## monoclinic HfO2 (P21/c), hydrogen interstitial (H_i), net charge -1 e
r²SCAN results
q_Bader(Hf) averaged over 2 atoms 2.0 Å from the defect center: 2.58 e
net Bader charge of one oxygen atom located 2.1 Å from the centre of the defect: -1.28 e
q_Bader(O) at 2.2 Å from the defect centre (mean of 2 atoms, lower-valued of 2 distinct sets there): -1.34 e
q_Bader(O) for one atom 2.2 Å from the defect center (higher of 2 distinct values at this distance): -1.28 e
net Bader charge of one hafnium atom located 2.5 Å from the centre of the defect: 2.64 e
net Bader charge of one oxygen atom located 2.6 Å from the centre of the defect: -1.30 e

## (101) surface of α-cristobalite SiO2 with a single-silanol density of 4.9 nm⁻², Hf atom (in C10H25HfN2O; bonded to O and 2 N, and to 2 O of the surface) of the adsorbed product of the step O-Hf(NEtMe)3* + tBuOH → O-Hf(NEtMe)2(OtBu)* + HNEtMe (earlier: Hf(NEtMe)4 binds at O-H and loses NEtMe as HNEtMe), θ = 0.61 nm⁻²
r²SCAN on r²SCAN+rVV10 geometries results
remark: the product may have lower forms
ground-state q_Bader(Hf): 2.48 e
QTAIM charge of Hf in the presence of the core hole, including the hole's charge: 2.54 e
increase in the adsorbate's Bader electron population with the core hole (an overestimate of the charge transfer): 0.21